At the DFT-PBEsol level, the point defect Ir_Pt in trigonal Ca-Pt-In compound Ca₃Pt₂In₃ [#157] (1 in 6) shows a density of electronic states g(E) within roughly 0.4 eV on either side of the Fermi level of 0.547 states/eV per atom.